{"compound": "trigonal calcium gallium sulfide (Ca2Ga2S5)", "space_group": "P-3m1", "method": "r2SCAN+D3(BJ)", "calculated minimum direct band gap [eV]": 1.197}
{"compound": "monoclinic strontium scandium niobium oxide (Sr2ScNbO6)", "space_group": "C2/m", "system": "+2.4% [001]/[010] shear strain", "method": "SCAN0", "calculated minimum direct band gap [eV]": 5.676}